Computed values

PBEsol on HSE06 geometries run on α-gallium nitride, Ni-on-Ga substitution, charge 0, spin 3/2, about C3v symmetry, nucleus: Ga with 4 N at 1.94 to 1.95 Å, 3.18 Å from the atom with the most spin, mean of 6 alike (remark: the isotropic part lacks core polarization) finished: isotropic ⁶⁹Ga hyperfine coupling a = 0.22 MHz, axial ⁶⁹Ga hyperfine coupling b (A∥ = a + 2b) = 1.15 MHz
DD-PBE0 on HSE06 geometries run on monoclinic gallium oxide, complex formed by a Ga monovacancy and an Al-on-Ga substitution, charge -1, spin 1, on the Ga site with 4 O at a mean 1.84 Å and the Ga site with 4 O at a mean 1.84 Å, about C2h symmetry, nucleus: Ga with 6 O at 1.92 to 2.09 Å, 1.97 Å from the atom with the most spin, mean of 4 alike (remark: the isotropic part lacks core polarization) finished: isotropic ⁶⁹Ga hyperfine coupling a = -43.0 MHz, axial ⁶⁹Ga hyperfine coupling b (A∥ = a + 2b) = -0.23 MHz